{"compound": "monoclinic PtGe3Se2Te2", "space_group": "C2/m", "method": "MACE-MPA-0 (machine-learned potential)", "wavenumber of the lowest-lying optical phonon at the Brillouin zone centre (negative if imaginary) [1/cm]": -70.89}
{"compound": "monoclinic YMn2O4", "space_group": "C2/c", "method": "DFT (PBE)", "remark": "not the ground state", "unit-cell parameter a [Å]": 8.909, "b [Å]": 8.712, "c [Å]": 6.366, "mass density [g/cm3]": 4.740, "mean nearest-neighbor separation [Å]": 2.022, "cell angle beta (conventional cell) [deg]": 131.8}
{"compound": "hexagonal Fe2STe", "space_group": "P-6m2", "method": "DFT (PBE)", "formation enthalpy [eV/atom]": 0.02}
{"compound": "hexagonal tungsten disulfide", "space_group": "P63/mmc", "system": "ε_biax = -2.4% in the (0001) plane", "method": "r2SCAN+D3(BJ)-ATM", "strain energy per atom [meV/atom]": 21.24, "avg. in-plane stress (+ = tension) [GPa]": -8.097}